DFT results

Compound & System & Theory & Remark & Log10 of the uptake rate on Mo(110) over that on methoxylated cristobalite (150 °C) & Log10 of the uptake rate on Mo(110) over that on methoxylated cristobalite (250 °C) & Log10 of the uptake rate on Mo(110) over that on methoxylated cristobalite (350 °C) \\
\hline
bare Mo(110) versus α-cristobalite SiO2(101) with 4.9 OCH3 per nm² & initial uptake of Mo(CO)6 with no inhibitor, precursor pressure of 10 Pa & transition-state theory on optB88-vdW//r2SCAN+rVV10 (no better than guessing on published processes) & r2SCAN+rVV10 missed its lab check on sticking probabilities; first steps on ideal surfaces, not a film's selectivity; this approach missed its lab check on selectivity; uptake on Mo(110) may be too high; uptake on methoxylated cristobalite may be too low & 13.6 & 11.8 & 10.6 \\